Calculated properties

formula & system & method & remark & domain-wall motion barrier per unit wall area [mJ/m²] \\
\hline
(110) 180° domain wall in tetragonal KNbO$_3$ & under -3% biaxial strain in the plane normal to the polar axis & LDA on r2SCAN+rVV10 geometries & not checked against measurements; the path didn't fully converge; may not be converged with the cell's length & 211.6 \\
180° DW on (10-10) in wurtzite-type BN & IDB*, zigzag orientation, biaxial strain ε = -4% in the plane normal to [0001] & DFT (PBEsol) & not checked against measurements; the path didn't fully converge & 1775.9 \\
(110) 180° domain wall in tetragonal BaTiO$_3$ & under -1% biaxial strain in the plane normal to the polar axis & LDA on r2SCAN+rVV10 geometries & not checked against measurements; may not be converged with the cell's length & 48.0 \\
the 180° domain wall on (100) in tetragonal PbTiO3 & at +1% biaxial strain across the polar axis & HSE06 on r2SCAN+rVV10 geometries & not checked against measurements; may not be converged with the cell's length & 90.4 \\